Relaxed structures from a DFT study of these cases:
- an O vacancy with added H near the interface of Al2O3 on GaN(0001)
- an O vacancy near the interface of Al2O3 on GaN(0001)

They can include metastable forms and reference structures, such as a clean host or a free molecule. Learned potentials proposed many of the starting structures, and made any amorphous part.

A periodic cell (Al52Ga75H5N75O78, charge -1), relaxed in r2SCAN:
285
Lattice="11.4785 0 0 -0.4415 11.47 0 -0.3313 -0.3754 23.6772" pbc="T T T"
N 0.807 10.153 0.042
N 8.658 2.557 0.13
N 2.48 4.032 0.076
N 6.529 0.161 0.248
N 0.285 1.745 0.211
N 10.875 4.867 0.17
N 4.773 6.261 0.18
N 6.961 8.51 0.191
N 3.903 9.374 0.198
N 1.701 7.089 0.275
N 10.141 7.968 0.292
N 9.133 10.94 0.298
Ga 5.133 1.468 0.657
Ga 2.129 2.22 0.698
Ga 7.19 3.916 0.684
Ga 4.302 4.475 0.73
Ga 10.408 3.081 0.796
Ga 1.184 5.279 0.812
Ga 6.798 6.485 0.85
Ga 3.525 7.563 0.822
Ga 5.685 9.791 0.84
Ga 2.552 10.648 0.753
Ga 10.95 11.376 0.803
Ga 8.271 0.795 0.859
Ga 9.475 6.183 0.913
Ga 0.397 8.42 0.854
Ga 8.682 9.096 0.891
N 5.189 1.449 2.66
N 2.112 2.211 2.675
N 10.5 2.992 2.747
N 7.408 3.726 2.746
N 4.315 4.484 2.709
N 2.555 10.634 2.719
N 10.959 11.39 2.749
N 8.291 0.706 2.788
N 1.242 5.274 2.756
N 6.559 6.77 2.801
N 3.458 7.564 2.766
N 0.385 8.355 2.794
N 8.741 9.101 2.823
N 5.661 9.855 2.779
N 9.668 6.044 2.872
Ga 3.439 0.95 3.339
Ga 5.651 3.22 3.342
Ga 6.511 0.191 3.364
Ga 0.353 1.714 3.359
Ga 8.728 2.493 3.394
Ga 2.561 3.985 3.354
Ga 10.968 4.761 3.42
Ga 7.877 5.494 3.415
Ga 4.785 6.266 3.351
Ga 1.692 7.054 3.399
Ga 10.089 7.836 3.428
Ga 6.974 8.559 3.403
Ga 3.882 9.359 3.374
Ga 0.809 10.135 3.411
Ga 9.181 10.895 3.396
N 6.524 0.184 5.322
N 3.432 0.94 5.306
N 0.356 1.696 5.324
N 5.647 3.223 5.313
N 2.55 3.985 5.324
N 4.767 6.287 5.322
N 3.875 9.358 5.331
N 8.755 2.466 5.359
N 10.963 4.743 5.38
N 7.866 5.514 5.368
N 1.675 7.045 5.355
N 10.079 7.825 5.379
N 6.978 8.59 5.36
N 0.794 10.115 5.357
N 9.191 10.886 5.353
Ga 5.193 1.448 5.949
Ga 4.323 4.5 5.928
Ga -0.082 -0.08 5.992
Ga 8.295 0.681 5.966
Ga 2.112 2.204 5.969
Ga 10.52 2.961 5.994
Ga 7.414 3.732 5.963
Ga 1.241 5.262 5.996
Ga 9.631 6.03 5.976
Ga 6.539 6.797 5.953
Ga 3.445 7.566 5.95
Ga 0.362 8.329 5.997
Ga 8.752 9.099 5.984
Ga 5.645 9.87 5.955
Ga 2.556 10.633 5.972
N 8.297 0.665 7.924
N 5.18 1.446 7.9
N 2.102 2.197 7.936
N 7.419 3.734 7.918
N 4.32 4.509 7.877
N 9.618 6.021 7.933
N 6.546 6.815 7.905
N 3.434 7.572 7.905
N 8.77 9.092 7.938
N 5.638 9.881 7.909
N 2.539 10.627 7.924
N -0.07 -0.098 7.952
N 10.526 2.948 7.957
N 1.228 5.259 7.973
N 0.358 8.313 7.952
Ga 8.743 2.447 8.541
Ga 5.638 3.229 8.503
Ga 2.58 3.974 8.539
Ga 4.775 6.298 8.486
Ga 6.981 8.616 8.516
Ga 3.871 9.362 8.534
Ga 6.517 0.199 8.555
Ga 3.428 0.928 8.575
Ga 0.356 1.665 8.625
Ga 10.913 4.747 8.579
Ga 7.849 5.527 8.552
Ga 1.687 7.055 8.575
Ga 10.073 7.789 8.584
Ga 0.797 10.084 8.609
Ga 9.199 10.88 8.58
N 5.63 3.247 10.432
N 4.783 6.317 10.412
N 6.492 0.247 10.505
N 3.401 0.917 10.531
N 8.744 2.448 10.48
N 2.606 3.967 10.501
N 7.816 5.531 10.52
N 10.073 7.753 10.54
N 6.989 8.665 10.451
N 3.858 9.372 10.476
N 9.22 10.886 10.528
N 0.348 1.628 10.621
N 10.881 4.741 10.559
N 1.703 7.026 10.562
N 0.803 10.016 10.575
Ga 7.394 3.716 11.034
Ga 1.232 5.211 10.992
Ga 10.481 2.923 11.131
Ga 4.379 4.554 11.061
Ga 6.513 6.867 11.065
Ga 3.493 7.586 11.079
Ga 8.775 9.108 11.084
Ga 5.634 9.922 11.062
Ga 8.283 0.668 11.176
Ga 5.145 1.511 11.158
Ga 2.125 2.204 11.185
Ga 0.343 8.234 11.245
Ga 2.54 10.605 11.195
Ga 9.538 6.019 11.265
Ga -0.508 11.266 11.293
H 8.318 0.619 12.71
O 1.128 5.016 12.825
O 6.574 7.384 12.832
O 4.77 1.913 12.938
O 7.309 3.346 12.853
O 4.782 4.776 12.908
O 3.881 7.515 12.883
O 9.067 8.965 12.914
O 5.326 10.008 12.877
O 1.827 2.43 13.022
O 10.403 2.987 13.071
O 9.032 6.138 13.122
O -0.256 10.697 13.09
O 2.548 10.817 13.077
O 0.227 7.843 13.152
Al 5.598 3.288 13.72
Al 8.133 7.674 13.651
Al 0.519 3.58 13.773
Al 5.289 8.396 13.801
Al 8.726 2.882 13.855
Al 4.039 6.073 13.901
Al 0.853 6.371 13.917
Al 4.149 10.908 13.94
Al 10.563 9.187 14.062
Al 1.13 11.114 14.292
Al 2.848 2.36 14.483
O 2.438 6.196 14.745
O 8.662 1.325 14.751
O -0.275 5.219 14.798
O 6.959 8.629 14.841
Al 9.351 5.738 14.892
O 5.542 0.464 15.011
O 4.106 3.563 14.952
O 4.244 9.426 14.971
O 8.958 4.025 15.127
O 5.077 6.865 15.059
O 9.653 7.636 15.079
O 3.061 0.709 15.188
O 0.434 0.77 15.168
O 6.648 2.951 15.191
O 0.709 9.605 15.22
O 9.439 10.245 15.207
O 1.374 3.129 15.337
Al 10.159 0.497 15.354
Al 7.028 1.166 15.59
O 7.524 5.948 15.642
Al 7.954 9.646 15.929
Al 6.498 7.327 16.119
Al 7.444 4.212 16.224
Al 4.505 0.835 16.499
Al 2.428 6.506 16.49
Al 0.633 1.979 16.624
Al -0.127 5.071 16.598
O 7.246 11.091 16.557
Al 4.275 3.941 16.669
Al 4.077 9.165 16.663
O 10.34 1.437 16.825
O 2.595 8.224 16.839
O 9.748 5.832 16.878
O 0.741 6.535 16.853
Al 0.972 9.087 16.88
Al 9.623 7.627 16.996
O 7.968 8.272 17.058
O 6.146 1.44 17.208
O 3.784 2.352 17.256
O 5.869 4.497 17.256
O 3.19 5.194 17.378
O 5.335 8.065 17.351
O 10.753 8.928 17.418
O -0.006 3.563 17.48
O 3.982 10.755 17.459
O 8.511 3.807 17.69
Al 9.555 2.45 17.997
Al 7.136 0.356 18.083
O 1.51 1.403 18.111
O 1.536 9.859 18.461
Al 9.078 5.372 18.552
O 8.487 1.193 18.736
Al 3.235 2.315 18.949
O 9.667 7.203 18.937
Al 5.792 4.628 19.042
Al 5.07 7.691 19.075
Al 10.265 9.351 19.098
Al 1.524 -0.016 19.2
O 2.086 3.696 19.333
O 4.627 6.015 19.346
O 8.662 10.131 19.347
O 5.902 10.781 19.261
O -0.651 11.061 19.289
Al 0.27 3.508 19.393
O 10.673 4.983 19.376
O 7.463 5.239 19.445
Al 2.908 5.321 19.381
O 1.659 6.647 19.44
O 3.731 8.818 19.413
Al 4.081 10.656 19.371
O 10.54 2.223 19.49
O 3.382 0.598 19.573
O 4.75 3.294 19.62
Al 1.92 8.453 19.65
Al 9.837 0.529 19.697
Al -0.223 6.676 19.787
O 6.512 8.069 19.947
Al 7.108 9.671 19.889
O 0.082 8.501 20.038
O 1.557 -0.259 21.116
Al 7.578 5.096 21.201
O 6.704 2.12 21.26
O 0.479 3.695 21.312
O 3.07 5.132 21.288
O 3.948 10.629 21.323
O 9.272 0.66 21.419
O 3.324 2.296 21.488
Al 5.197 2.939 21.543
O 5.834 4.771 21.498
O 10.81 6.34 21.529
O 2.008 8.674 21.464
O 8.896 3.906 21.551
Al 3.134 0.473 21.684
O 4.798 7.646 21.72
O 10.032 9.32 21.716
O 7.236 9.744 21.652
Al 0.464 9.636 21.791
Al 8.277 2.165 21.932
Al 2.191 3.671 21.872
N 7.995 6.765 21.873
Al 10.554 4.579 21.983
Al 4.497 5.894 22.024
Al 6.602 8.053 21.951
Al 3.64 9.008 22.026
Al 9.686 7.564 22.153
Al 8.743 10.503 22.165
H 6.237 -0.254 22.905
H -0.073 1.348 22.867
H 8.002 6.461 22.885
H 1.359 6.741 22.932
N 3.054 0.523 23.643
N 5.154 2.806 23.572

A periodic cell (Al52Ga75H5N75O78, charge +3), relaxed in HSE06:
285
Lattice="11.4785 0 0 -0.4415 11.47 0 -0.3313 -0.3754 23.6772" pbc="T T T"
N 7.02 8.575 0.043
N 3.475 0.946 0.051
N 8.802 2.452 0.139
N 2.569 4.052 0.069
N 4.784 6.317 0.14
N 9.229 10.838 0.053
N 6.573 0.195 0.245
N 0.381 1.715 0.209
N 11.029 4.793 0.154
N 10.141 7.857 0.241
N 3.939 9.397 0.237
N 0.905 10.163 0.222
N 1.737 7.098 0.289
Ga 5.223 1.521 0.716
Ga 2.187 2.248 0.743
Ga 7.411 3.741 0.675
Ga 4.352 4.511 0.744
Ga 9.638 6.03 0.74
Ga 6.612 6.776 0.687
Ga 8.385 0.67 0.777
Ga 10.534 3.025 0.812
Ga 1.283 5.28 0.843
Ga 8.749 9.096 0.797
Ga 5.734 9.836 0.828
Ga 10.961 11.37 0.794
Ga 3.523 7.6 0.864
Ga 0.412 8.387 0.896
Ga 2.643 10.696 0.881
N 7.427 3.752 2.647
N 8.334 0.686 2.719
N 5.225 1.47 2.68
N 2.139 2.231 2.697
N 10.531 2.995 2.739
N 4.337 4.514 2.698
N 9.633 6.038 2.698
N 6.569 6.8 2.66
N 8.755 9.106 2.735
N 10.961 11.397 2.732
N 1.258 5.288 2.768
N 3.47 7.583 2.782
N 0.384 8.35 2.804
N 5.686 9.86 2.753
N 2.591 10.654 2.794
Ga 6.554 0.195 3.348
Ga 8.75 2.483 3.343
Ga 5.671 3.247 3.334
Ga 7.871 5.523 3.336
Ga 3.468 0.979 3.38
Ga 0.374 1.713 3.372
Ga 2.578 4.003 3.38
Ga 10.958 4.779 3.384
Ga 4.807 6.292 3.35
Ga 1.703 7.064 3.425
Ga 10.072 7.82 3.374
Ga 7 8.573 3.374
Ga 3.916 9.37 3.408
Ga 0.812 10.143 3.415
Ga 9.2 10.884 3.391
N 6.53 0.188 5.301
N 3.432 0.955 5.324
N 0.35 1.702 5.323
N 8.738 2.479 5.301
N 5.651 3.241 5.288
N 2.549 3.999 5.332
N 10.939 4.767 5.336
N 7.851 5.528 5.289
N 4.773 6.297 5.305
N 10.059 7.817 5.327
N 6.978 8.588 5.321
N 3.881 9.361 5.347
N 9.188 10.883 5.334
N 1.67 7.054 5.362
N 0.785 10.12 5.353
Ga 8.298 0.691 5.941
Ga 5.2 1.46 5.934
Ga 7.412 3.751 5.939
Ga 4.323 4.511 5.931
Ga 6.538 6.804 5.944
Ga 5.653 9.873 5.949
Ga 11.388 -0.075 5.99
Ga 2.104 2.215 5.976
Ga 10.503 2.974 5.96
Ga 1.22 5.269 5.984
Ga 9.604 6.037 5.959
Ga 3.442 7.568 5.956
Ga 0.339 8.333 5.981
Ga 8.743 9.099 5.967
Ga 2.548 10.639 5.969
N -0.097 -0.092 7.949
N 8.289 0.681 7.893
N 5.164 1.454 7.881
N 2.078 2.202 7.937
N 10.495 2.958 7.926
N 7.392 3.75 7.899
N 4.299 4.513 7.884
N 9.57 6.03 7.917
N 6.519 6.819 7.899
N 3.408 7.565 7.911
N 0.319 8.314 7.942
N 8.735 9.099 7.923
N 5.623 9.879 7.905
N 2.512 10.627 7.92
N 1.188 5.257 7.96
Ga 6.511 0.211 8.504
Ga 8.715 2.462 8.521
Ga 5.619 3.228 8.497
Ga 2.545 3.981 8.526
Ga 4.753 6.3 8.49
Ga 6.958 8.612 8.521
Ga 3.844 9.362 8.51
Ga 3.409 0.93 8.551
Ga 0.323 1.676 8.605
Ga 10.867 4.752 8.555
Ga 7.807 5.533 8.563
Ga 1.646 7.05 8.552
Ga 10.03 7.798 8.568
Ga 0.765 10.086 8.597
Ga 9.17 10.886 8.567
N 6.487 0.261 10.446
N 5.591 3.228 10.446
N 4.742 6.313 10.435
N 3.376 0.914 10.515
N 8.696 2.468 10.464
N 2.553 3.971 10.5
N 10.801 4.751 10.54
N 10.001 7.769 10.533
N 6.94 8.662 10.482
N 3.813 9.363 10.463
N 9.173 10.889 10.528
N 0.304 1.641 10.616
N 7.733 5.541 10.553
N 1.643 7.008 10.557
N 0.754 10.014 10.576
Ga 4.334 4.534 11.031
Ga 1.155 5.192 10.977
Ga 3.426 7.576 11.031
Ga 5.587 9.967 10.981
Ga 5.132 1.475 11.109
Ga 2.09 2.194 11.15
Ga 10.422 2.93 11.117
Ga 7.347 3.709 11.066
Ga 6.447 6.893 11.117
Ga 8.725 9.122 11.102
Ga 8.254 0.689 11.156
Ga 9.465 6.041 11.235
Ga 0.282 8.223 11.205
Ga 2.495 10.605 11.173
Ga -0.555 11.279 11.268
H 8.289 0.695 12.707
O 0.916 4.928 12.806
O 5.214 10.214 12.792
O 7.258 3.288 12.891
O 4.727 4.671 12.906
O 3.83 7.503 12.878
O 4.852 1.653 12.99
O 1.852 2.39 13.016
O 6.397 7.519 12.95
O 8.961 8.989 12.973
O 10.341 2.913 13.093
O 8.847 6.204 13.121
O 0.066 7.772 13.096
O -0.357 10.728 13.103
O 2.485 10.852 13.054
Al 5.054 8.644 13.573
Al 0.487 3.439 13.705
Al 8.003 7.738 13.728
Al 4.54 -0.158 13.838
Al 5.574 3.162 13.754
Al 3.951 5.992 13.809
Al 8.673 2.799 13.905
Al 0.706 6.308 13.87
Al 10.506 9.192 13.999
Al 1.098 11.021 14.252
Al 2.786 2.343 14.54
O 2.331 6.13 14.573
O 8.674 1.256 14.846
Al 9.239 5.706 14.787
O 11.049 5.296 14.873
O 4.259 9.422 14.931
O 4.1 3.475 14.986
O 0.685 9.418 15.035
O 5.6 0.397 15.126
O 8.87 4.028 15.141
O 7.009 8.443 15.147
O 3.166 0.707 15.154
O 9.561 7.548 15.183
O 0.521 0.639 15.292
O 6.619 2.886 15.254
O 1.299 3.083 15.301
O 9.425 10.16 15.335
Al 10.214 0.421 15.388
O 4.639 6.448 15.389
Al 7.069 1.08 15.709
O 7.461 5.916 15.783
Al 6.168 7.09 16.022
Al 7.974 9.544 16.172
Al 7.387 4.157 16.272
Al 2.781 6.505 16.26
Al 0.961 8.497 16.479
Al 4.559 0.849 16.552
Al -0.096 5.199 16.626
O 0.894 6.668 16.598
Al 4.127 9.258 16.63
Al 0.648 2.032 16.672
Al 4.324 3.946 16.703
O 7.197 10.971 16.689
O 10.386 1.524 16.767
O 2.688 8.24 16.841
Al 9.736 7.646 16.956
O 6.196 1.397 17.304
O 3.812 2.354 17.301
O 9.841 5.929 17.347
O 5.38 8.093 17.312
O 5.895 4.495 17.401
O 3.17 5.192 17.389
O -0.508 8.839 17.37
O 0.152 3.708 17.491
O 3.931 10.776 17.523
O 8.329 8.458 17.635
O 8.474 3.669 17.696
Al 9.451 2.273 17.98
Al 7.067 0.216 18.216
O 1.471 1.591 18.299
O 8.514 0.999 18.735
Al 9.077 4.957 18.72
Al 3.312 2.362 18.997
Al 5.148 7.777 19.049
Al 10.746 9.506 19.047
O -0.169 -0.208 19.113
Al 5.854 4.682 19.234
O 1.134 9.672 19.166
Al 0.384 3.364 19.319
Al 2.941 5.373 19.326
O 4.639 6.1 19.332
Al 1.547 0.107 19.384
O 10.459 2.272 19.434
O 2.195 3.752 19.389
O 3.787 8.873 19.411
O 10.68 4.908 19.522
O 1.594 6.731 19.463
O 10.19 7.757 19.471
Al 8.329 8.394 19.55
Al 4.114 10.729 19.456
O 5.827 10.918 19.51
O 3.345 0.622 19.605
Al 9.871 0.526 19.73
O 4.843 3.266 19.697
O 7.61 5.14 19.748
Al 2.138 8.408 19.761
O 8.955 10.038 19.84
Al -0.14 6.475 19.897
O 6.625 8.082 19.855
H 6.572 10.469 20.783
O 1.55 -0.035 21.295
O 0.6 3.572 21.278
O 3.034 5.258 21.271
O 9.388 0.67 21.423
O 6.981 2.733 21.413
O 5.729 4.891 21.438
O 8.381 7.816 21.396
O 3.867 10.672 21.392
O 1.973 8.683 21.518
O 3.457 2.353 21.568
Al 5.22 3.057 21.593
O 9.184 3.802 21.581
Al 7.525 4.567 21.633
O -0.498 6.306 21.62
O 10.546 9.334 21.649
O 6.989 10.082 21.627
O 4.832 7.767 21.658
Al 3.183 0.569 21.813
Al 6.657 8.298 21.78
Al 8.818 10.36 21.811
Al 2.276 3.719 21.856
Al 8.548 2.146 21.973
Al 10.745 4.498 21.977
Al 4.47 6.022 21.973
Al 9.956 7.681 22.117
Al 3.651 9.064 22.093
Al 0.686 9.872 22.069
H 6.281 -0.268 22.909
H 0.035 1.335 22.868
H 1.389 6.742 22.95
N 5.309 2.899 23.626
N 7.593 5.132 23.565

A periodic cell (Al52Ga75H5N75O78, charge +2, net moment 1 μB), relaxed in HSE06:
285
Lattice="11.4785 0 0 -0.4415 11.47 0 -0.3313 -0.3754 23.6772" pbc="T T T"
N 0.791 10.11 0.041
N 8.719 2.488 0.117
N 2.522 4.012 0.054
N 10.918 4.797 0.094
N 6.531 0.193 0.233
N 0.316 1.709 0.192
N 4.745 6.27 0.189
N 6.949 8.571 0.189
N 3.895 9.373 0.181
N 1.666 7.071 0.25
N 10.049 7.857 0.309
N 9.148 10.902 0.275
Ga 5.127 1.478 0.688
Ga 2.144 2.206 0.7
Ga 2.539 10.645 0.748
Ga 10.467 3.019 0.789
Ga 7.281 3.573 0.788
Ga 4.288 4.471 0.772
Ga 1.238 5.242 0.786
Ga 3.444 7.599 0.827
Ga 5.635 9.872 0.846
Ga 10.96 11.356 0.803
Ga 8.295 0.719 0.863
Ga 9.8 6.08 0.945
Ga 6.379 6.912 0.934
Ga 0.364 8.401 0.854
Ga 8.682 9.116 0.915
N 5.177 1.458 2.669
N 2.104 2.214 2.667
N 10.492 2.988 2.727
N 7.387 3.745 2.703
N 4.293 4.505 2.724
N 1.212 5.273 2.728
N 2.535 10.634 2.707
N 10.945 11.387 2.739
N 8.279 0.709 2.78
N 9.618 6.034 2.812
N 6.508 6.811 2.808
N 3.426 7.574 2.758
N 0.346 8.346 2.777
N 8.715 9.108 2.825
N 5.637 9.872 2.773
Ga 6.497 0.204 3.391
Ga 3.42 0.947 3.355
Ga 0.351 1.704 3.37
Ga 8.735 2.484 3.408
Ga 5.605 3.224 3.371
Ga 2.531 3.982 3.374
Ga 10.957 4.74 3.436
Ga 7.833 5.516 3.398
Ga 4.718 6.277 3.413
Ga 1.66 7.053 3.409
Ga 10.06 7.85 3.445
Ga 3.856 9.371 3.394
Ga 0.793 10.132 3.417
Ga 9.177 10.906 3.422
Ga 6.952 8.618 3.459
N 6.511 0.192 5.326
N 3.417 0.945 5.304
N 0.339 1.7 5.317
N 8.732 2.479 5.34
N 5.635 3.233 5.306
N 2.53 3.992 5.321
N 7.842 5.525 5.325
N 4.746 6.297 5.337
N 1.655 7.048 5.345
N 3.86 9.364 5.331
N 0.777 10.114 5.349
N 10.938 4.755 5.36
N 10.055 7.821 5.367
N 6.96 8.603 5.375
N 9.176 10.892 5.355
Ga 11.385 -0.077 6.007
Ga 8.279 0.687 5.987
Ga 5.177 1.452 5.966
Ga 2.096 2.207 5.984
Ga 10.505 2.966 6.001
Ga 7.398 3.745 5.977
Ga 4.302 4.504 5.951
Ga 1.223 5.269 6.011
Ga 9.606 6.032 5.992
Ga 6.522 6.806 5.976
Ga 3.419 7.579 5.976
Ga 0.344 8.331 6.01
Ga 8.739 9.108 6.01
Ga 5.622 9.884 5.987
Ga 2.536 10.637 5.988
N 8.285 0.674 7.927
N 5.169 1.453 7.901
N 2.09 2.202 7.934
N 10.513 2.956 7.944
N 7.405 3.745 7.912
N 4.309 4.514 7.88
N 9.601 6.025 7.927
N 6.536 6.82 7.906
N 3.42 7.579 7.91
N 0.343 8.316 7.95
N 8.758 9.098 7.943
N 5.625 9.89 7.921
N 2.525 10.63 7.925
N -0.083 -0.095 7.95
N 1.213 5.265 7.965
Ga 8.733 2.457 8.55
Ga 5.626 3.234 8.518
Ga 2.566 3.98 8.546
Ga 4.762 6.305 8.501
Ga 6.97 8.623 8.535
Ga 6.504 0.21 8.577
Ga 3.416 0.93 8.583
Ga 0.34 1.668 8.63
Ga 10.901 4.752 8.589
Ga 7.836 5.534 8.572
Ga 1.673 7.06 8.589
Ga 10.061 7.794 8.598
Ga 3.856 9.369 8.552
Ga 0.783 10.088 8.623
Ga 9.189 10.887 8.598
N 5.623 3.249 10.44
N 4.779 6.322 10.416
N 6.479 0.26 10.522
N 3.392 0.918 10.53
N 8.741 2.461 10.476
N 2.6 3.975 10.495
N 7.808 5.535 10.525
N 10.065 7.757 10.541
N 6.983 8.672 10.461
N 3.85 9.378 10.482
N 9.212 10.892 10.54
N 0.334 1.631 10.611
N 10.876 4.747 10.555
N 1.699 7.03 10.563
N 0.794 10.018 10.58
Ga 7.388 3.719 11.043
Ga 1.226 5.215 10.998
Ga 10.477 2.93 11.139
Ga 4.374 4.559 11.066
Ga 6.507 6.873 11.079
Ga 3.49 7.592 11.088
Ga 8.77 9.114 11.1
Ga 5.625 9.929 11.072
Ga 8.278 0.684 11.18
Ga 5.123 1.521 11.174
Ga 2.111 2.207 11.163
Ga 2.531 10.606 11.206
Ga 9.534 6.024 11.266
Ga 0.336 8.234 11.251
Ga -0.512 11.27 11.307
H 8.332 0.665 12.72
O 1.133 5.011 12.825
O 6.588 7.389 12.843
O 7.313 3.332 12.854
O 4.805 4.786 12.904
O 3.904 7.52 12.885
O 9.083 8.967 12.927
O 5.326 10.011 12.883
O 4.709 1.955 12.956
O 1.83 2.415 12.993
O 10.418 2.99 13.073
O 9.043 6.144 13.123
O 0.235 7.836 13.148
O -0.243 10.703 13.107
O 2.552 10.806 13.084
Al 5.613 3.299 13.721
Al 8.15 7.675 13.657
Al 0.554 3.559 13.761
Al 5.306 8.405 13.802
Al 8.741 2.878 13.859
Al 4.074 6.079 13.894
Al 0.878 6.372 13.911
Al 4.147 10.902 13.954
Al 10.582 9.189 14.067
Al 1.145 11.082 14.315
Al 2.926 2.328 14.394
O 2.47 6.186 14.733
O 8.697 1.327 14.767
O -0.247 5.239 14.813
O 4.127 3.566 14.943
Al 9.382 5.737 14.878
O 6.98 8.626 14.85
O 5.573 0.465 14.994
O 4.269 9.428 14.981
O 8.969 4.038 15.121
O 5.091 6.866 15.077
O 9.65 7.627 15.092
O 0.483 0.737 15.227
O 3.113 0.695 15.174
O 6.674 2.951 15.186
O 0.721 9.556 15.227
O 9.472 10.253 15.229
O 1.424 3.105 15.302
Al 10.202 0.507 15.372
Al 7.056 1.165 15.573
O 7.563 5.962 15.687
Al 7.981 9.648 15.919
Al 6.518 7.335 16.117
Al 7.466 4.219 16.205
Al 4.535 0.835 16.473
Al 2.495 6.519 16.463
O 7.264 11.086 16.55
Al 0.689 2.017 16.611
Al 4.271 3.936 16.646
Al -0.057 5.137 16.594
Al 4.115 9.178 16.665
O 10.384 1.529 16.807
O 0.788 6.645 16.799
O 9.808 5.83 16.926
O 2.666 8.215 16.87
Al 0.978 8.947 16.861
Al 9.608 7.617 16.983
O 7.981 8.299 17.084
O 6.167 1.44 17.195
O 5.865 4.498 17.225
O 3.811 2.348 17.255
O 3.189 5.189 17.402
O 5.364 8.071 17.368
O 10.758 8.881 17.438
O 0.152 3.655 17.5
O 4.008 10.764 17.477
O 8.52 3.809 17.698
Al 9.508 2.419 17.999
Al 7.13 0.333 18.057
O 1.538 1.436 18.159
O 1.538 9.813 18.462
Al 9.107 5.35 18.567
O 8.492 1.142 18.738
Al 3.229 2.286 18.912
Al 5.804 4.619 18.98
O 9.667 7.155 18.999
Al 5.082 7.683 19.067
Al 10.304 9.35 19.086
Al 1.55 -0.043 19.185
O 5.924 10.762 19.259
O -0.623 11.058 19.282
Al 0.309 3.467 19.354
O 2.144 3.671 19.423
Al 2.919 5.319 19.367
O 4.65 6.003 19.383
O 1.643 6.628 19.448
O 8.714 10.11 19.434
Al 4.101 10.645 19.363
O 10.53 2.222 19.464
O 10.66 4.928 19.502
O 7.457 5.214 19.454
O 3.752 8.804 19.464
O 3.395 0.592 19.606
O 4.803 3.293 19.636
Al 1.929 8.437 19.644
Al 9.863 0.514 19.687
Al -0.226 6.664 19.814
Al 7.129 9.66 19.875
O 6.516 8.06 19.971
O 0.081 8.5 20.079
O 1.579 -0.29 21.13
Al 7.573 5.059 21.187
O 6.707 2.077 21.329
O 0.511 3.61 21.319
O 3.083 5.138 21.308
O 3.977 10.621 21.335
O 9.307 0.643 21.423
Al 5.222 2.945 21.485
O 2.016 8.636 21.469
O 3.432 2.287 21.56
O 8.881 3.874 21.569
O 5.867 4.746 21.614
O 10.817 6.329 21.568
Al 3.164 0.456 21.66
O 7.237 9.729 21.655
Al 2.234 3.642 21.815
Al 10.576 4.535 21.849
O 4.812 7.63 21.763
O 10.032 9.253 21.782
Al 0.473 9.595 21.764
Al 8.307 2.122 21.9
N 7.953 6.719 21.923
Al 6.592 8.055 21.898
Al 4.513 5.881 21.995
Al 3.643 9 21.992
Al 9.656 7.519 22.142
Al 8.76 10.469 22.127
H -0.038 1.317 22.85
H 6.224 -0.222 22.891
H 7.875 6.471 22.913
H 1.33 6.736 22.909
N 3.079 0.525 23.648
N 5.252 2.883 23.674
